Calculated properties

Calculations on a gallium vacancy near the interface of SiO2 with the (1-100) surface of GaN (6.2 Å into the GaN from interface 2, at a site bonded to 4 N) with TASK (remark: one site in one model; a metastable level in HSE06; a broken-symmetry spin state; the same calculation in HSE06 missed its lab check) yield a trap energy E_T − E_V for the +1/0 transition, with respect to the GaN valence band of 0.08 eV.